Compound, Space group, Case, Functional, Result
MgPd₈Sb₂(100) surface, Immm, -, r2SCAN, work function 4.6 eV
C₃NRe₆, P-6m2, spin-restricted, r2SCAN, mass density 17.39 g cm⁻³; cohesive energy per atom 7.31 eV atom⁻¹; electronic DOS g(EF) 0.287 per eV per atom
ordered In₀.₂Al₀.₈N, Cmc2₁, -, HSE06, net magnetization 0.0 μ_B/atom
HfBeSi, P63/mmc, -, r2SCAN, elastic shear modulus 127 GPa; elastic modulus (E) 298 GPa